Calculated properties

Within SOGGA, V3Al (Cmcm, no. 63) is found to have an electronic DOS in a window of about ±0.2 eV centered on the Fermi energy of 0.750 states/eV per atom and a total-energy difference E − E_P63/mmc of -99.16 meV per atom.
Within DFT (LDA), CrSi (Pm-3m, no. 221) is found to have an electronic DOS in a window of about ±0.2 eV centered on the Fermi energy of 1.267 states/eV per atom, a ⟨vF⟩ of 3.415 10⁵ m/s, a spin polarization around the Fermi energy of -3.53 % and a largest atomic spin magnetic moment of 0.504 μ_B.
Ni3HgAlGa (Pmmm, no. 47) was studied in DFT-PBEsol, where its V/N equals 13 Å^3/atom.
Within PET-OMat-S (machine-learned potential), Ti5Pd2NiSi8 (Pm) (-2% biaxial strain in the (001) plane) is found to have a V/N of 14 Å^3/atom.